2H-WS2 [P63/mmc], Ce on W's site | DD-RSH-CAM | d_min(Ce–S), q = 0: 2.58 Å | off-centre displacement of the Ce atom at charge 0: 0.02 Å | d_min(Ce–S), q = -1: 2.59 Å | off-centre displacement of the Ce atom at charge -1: 0.01 Å